Computed values

r2SCAN ΔSCF on r2SCAN+rVV10 geometries run on (101)-oriented α-cristobalite SiO2 with a single-silanol surface concentration of 4.9 × 10¹⁴ cm⁻², O atom (in C8H8O2Ru; bonded to C; accepting an H bond from O; one of 2 alike) of the adsorbed product of the step Ru(chd)(CO)3 → Ru(chd)(CO)2* + CO (chd = 1,3-cyclohexadiene), coverage 0.61 per nm² (remark: its lab check passed, but had no case like this; the product may have lower forms) finished: BE(O 1s) relative to E_vac of the surface prior to adsorption (single-line experimental calibration) = 538.24 eV, ΔBE(O 1s) vs. the substrate peak = 0.27 eV, initial-state component of the O 1s binding energy shift with respect to the substrate line = 1.05 eV, final-state (screening) contribution to the O 1s binding energy shift from the substrate line = -0.78 eV